Within rev-vdW-DF2, an ordered monolayer of the thiol C2H6S (R-SH → RS* + ½ H2, R = ethyl) on clean silver (111) surface (4.63 molecules/nm², 1 per cell) (remark: this kind of calculation missed its lab check; without the metal adatoms that real thiolates bind) is found to have a coating thickness t (highest atom of the surface before coating to highest atom of the monolayer, H ignored) of 4.1 Å.
Within RPBE//r²SCAN+rVV10, the reaction N-Ti(NMe2)3* + NH3 → N-Ti(NH2)(NMe2)2* + HNMe2 (co-reactant's ligand exchange; following N-H* + Ti(NMe2)4 → N-Ti(NMe2)3* + HNMe2; the grafted Ti is bonded to one NH of the surface) on β-Si3N4(0001) terminated with 6.0 NH2 and 6.0 NH groups per nm² (periodic surface cell, 1.50 nm²) (remark: r2SCAN+rVV10 missed its lab check on barriers; includes a rearrangement after desorption) is found to have a max(E_j − E_i) over all states i and later states j of the reaction path, including the desorbed state of 1.01 eV.
amorphous In-Zn-O (In:Zn = 5:1) containing one interstitial O2 molecule (void-adjacent site where it sits as triplet O2 in charge state 0, one O not bonded to any metal, the other bonded to In at 2.46 Å) was studied in HISS (remark: a learned potential made the glass; not checked against measurements, and a related check on crystals missed; one site in one model), where its effective electron–electron correlation energy U equals 0.77 eV.
Within GGA-PBEsol, BaSe3Ta in P63/mmc (geometry optimized at the r²SCAN level) (remark: without dispersion, so weakly bound layers or chains may lie too far apart) is found to have a ρλ along the a axis at constant λ of 58.0 ×10⁻¹⁶ Ω m², a ρλ along the c axis at constant λ of 28.0 ×10⁻¹⁶ Ω m² and a resistivity scaling figure of merit ρλ (constant-λ approximation, from orientation-averaged σ) of 42.7 ×10⁻¹⁶ Ω m².
Within ωB97M(2)//PBE0-D3(BJ), the gas-phase reaction Al(NMe2)2 → Al(NMe2) + NMe2 (remark: not checked against measurements) is found to have a DH_298 (bond dissociation enthalpy) of 193.2 kJ/mol.
Within transition-state theory on rev-vdW-DF2//r²SCAN+rVV10 (no better than guessing on published processes), the initial uptake of TaCl5 after the inhibitor aniline (100 Pa; a layer with a one-molecule gap in each cell wherever it stays) on adsorbate-free W(110) against non-crystalline Si3N4 with 4.3 NH2 and 4.3 NH per square nanometre (precursor gas at 10 Pa) (remark: this method missed its lab check on sticking probabilities; first steps on ideal surfaces, not a film's selectivity; one patch of a glass that a learned potential made; the slab has a lower form; this approach missed its lab check on selectivity; uptake on W(110) may be too high) is found to have a log10(R_W(110)/R_Si3N4) for uptake at 250 °C of 0.0, a log10(R_W(110)/R_Si3N4) for uptake at 400 °C of 0.0 and a log10(R_W(110)/R_Si3N4) for uptake at 550 °C of 0.4.
the gas-phase reaction InHI2 → InHI + I was studied in ωB97M-V//PBE0-D3(BJ) (remark: not checked against measurements), where its DH_298 (bond dissociation enthalpy) equals 264.2 kJ/mol, its Gibbs energy change on reaction at 298 K and 1 bar equals 224 kJ/mol, its Gibbs energy change on reaction at 500 K and 1 bar equals 197 kJ/mol and its Gibbs energy change on reaction at 700 K and 1 bar equals 169 kJ/mol.
Within HSE06 hybrid DFT, a pair made of a F interstitial and a single vacancy in c-Si (most stable geometry for each charge state) (remark: the spin is unsure) is found to have a lowest diagonal component of the elastic dipole tensor in its principal axes, for charge state -1 and a Fermi level at the valence band edge (positive if it swells the crystal) of -4.1 eV, a middle principal elastic dipole moment at charge -1, Fermi level at VBM (sign convention: positive expands the crystal) of -4.1 eV and a maximum principal elastic dipole, charge -1, E_F − E_VBM = 0 (positive for expansion) of 6.1 eV.
the gas-phase reaction Si(CH3)3(NHSi(CH3)3) + SiH(NH2)3 → SiH(CH3)3 + Si(CH3)3(NHSi(NH2)3) (second reactant: a molecular model of a hydride on nitride; surface modeled: silicon nitride) was studied in transition-state theory with Eckart tunneling on PW6B95-D3(BJ)//ωB97X-D3(BJ) (remark: not checked against measurements), where its log₁₀[k_∞(100 °C)/(cm³ molec⁻¹ s⁻¹)] equals -35.4, its log₁₀[k_∞(200 °C)/(cm³ molec⁻¹ s⁻¹)] equals -31.6, its log₁₀[k_∞(300 °C)/(cm³ molec⁻¹ s⁻¹)] equals -29.2 and its log₁₀[k_∞(400 °C)/(cm³ molec⁻¹ s⁻¹)] equals -27.4.
the N–Lu pair (neutral atoms, isolated) (head-on impact, CM-frame energies, lowest electronic state obtained) was studied in scalar-relativistic MP2 (remark: not checked against measurements), where its minimum interatomic separation R_min in a collision at 100 eV equals 0.841 Å, its minimum interatomic separation R_min in a collision at 300 eV equals 0.652 Å, its minimum interatomic separation R_min in a collision at 1000 eV equals 0.453 Å and its minimum interatomic separation R_min in a collision at 3000 eV equals 0.3047 Å.
Al/Ta co-doped orthorhombic Pbcn HfO2 with 3.12% Al and 3.12% Ta on the cation sites (0 GPa, Hf30AlTaO64 quasirandom supercell, single configuration) was studied in r²SCAN+rVV10, where its unit-cell volume per cation site equals 36.01 Å³.
A C atom (bonded to 3 H and C; C-C 1.51 Å) of intact adsorbed acetone on bare Mo(110) surface (areal coverage of 0.89 per square nanometer) was studied in r²SCAN on r²SCAN+rVV10 geometries, where its Bader charge on C in the ground state equals 0.02 e, its q_Bader(C) with the core hole (hole charge included) equals -1.12 e and its gain in QTAIM electron population of the adsorbate due to the core hole (exaggerates the charge transfer) equals 0.49.